Calculated properties

orthorhombic Cu5 O4 (Cmmm) by r²SCAN+U → ΔH$_f$ -0.6 eV per atom
YPd3Bi3 (Cmcm) by r²SCAN+rVV10 → ΔH$_f$ -0.5 eV per atom